compound; space group; functional; remark; formation energy from the elements [eV atom⁻¹]
hexagonal Cu₆In₂BiSb; P-6m2; MACE-MPA-0 (machine-learned potential); -; 0.2
TaV3Ir2Co4; Pmn21; BEEF-vdW; doubtful: it includes the strain energy of another functional's geometry; -0.2
MgCd3S3Se; Fmm2; WC; doubtful: it includes the strain energy of another functional's geometry; -0.8
monoclinic MnPt₂Ni₄; C2/m; DFT-PBEsol; -; -0.1
cubic K₂MnFeC₆N₆; Fm-3m; vdW-DF-cx; doubtful: it includes the strain energy of another functional's geometry; -0.1
orthorhombic BaAg₂SiSe₂Te₂; Fmm2; WC; doubtful: it includes the strain energy of another functional's geometry; -0.6
monoclinic Co₂PtCu₈; C2/m; MACE-MPA-0 (machine-learned potential); -; 0.0
VCu3; P63/mmc; DFT-r2SCAN; not the ground state; 0.2
monoclinic Hf₃Sn₃S₂Se₁₀; Cm; r²SCAN+D3(BJ); -; -1.0
BeCd3Se2Te2; Pmm2; DFT-r2SCAN; -; -0.6
rhombohedral CuNbSe₃; R-3; MACE-MPA-0 (machine-learned potential); -; -0.5
tetragonal Mn₇Ga; I4/mmm; rMS-RPBEl; doubtful: it includes the strain energy of another functional's geometry; 0.1
trigonal Bi₃RuAl₂O₉; P-3m1; DFT-r2SCAN; -; -1.7
trigonal BaPtTeS₆; P-31m; MS2; doubtful: it includes the strain energy of another functional's geometry; -0.4
tetragonal Ca₂LiGe₃Al₄; P-4m2; DFT-r2SCAN; -; -0.3
trigonal ordered Hg₀.₅Cd₀.₅Se₀.₅Te₀.₅; P3m1; SOGGA; -; -0.3